Computed values

Within r2SCAN+rVV10, IrPtP2F2 (space group P3m1) (at 1.5 GPa) is found to have a DOS near EF (about ±0.2 eV) of 0.497 states/eV per atom.

SrIr2 (space group Fd-3m) (+2% biaxial strain in the (001) plane) was studied in PW91+SOC, where its DOS near EF (about ±0.2 eV) equals 1.044 states/eV per atom.